First-principles data

EuCuTeF in P4/nmm
functional: DFT (r2SCAN)
Eu–F nearest-neighbor distance: 2.51 angstrom
Cu–Te nearest-neighbor distance: 2.65 angstrom

AgIn(SeO4)2 in C2/m
functional: DFT (r2SCAN)
Se–O nearest-neighbor distance: 1.61 angstrom
In–O nearest-neighbor distance: 2.12 angstrom
Ag–O nearest-neighbor distance: 2.39 angstrom

BaTeF6 in Fdd2
functional: DFT (r2SCAN)
Te–F nearest-neighbor distance: 1.90 angstrom
Ba–F nearest-neighbor distance: 2.59 angstrom

AuPS$_{4}$ in P$\bar{1}$
functional: r²SCAN+rVV10
P–S nearest-neighbor distance: 2.04 angstrom
Au–S nearest-neighbor distance: 2.35 angstrom